DFT results

HSE12s gives a (10-10) film of Fe6Co5Ni (about 10 Å thick ({211} on the underlying cubic axes), with Ru for the outermost Fe) (remark: doubtful: the cells may differ in a second way, such as a distortion that only some of them made, so their differences needn't come from the stated change) a work function of 4.1 eV.

optB88-vdW predicts that the (110) face of Br6 Cs2 Tc1 (No. 225) (thickness t = 11.1 Å) has a work function of 5.6 eV.

vdW-DF3-opt2 predicts that the (110) face of Ge1 Pt8 (No. 139) (thickness t = 11.7 Å) has a work function of 5.8 eV.

rev-vdW-DF2 predicts that a (101) film of NiCuIn4 (about 7 Å thick ({111} on the underlying cubic axes), with Sn for the outermost In) has a work function of 4.4 eV.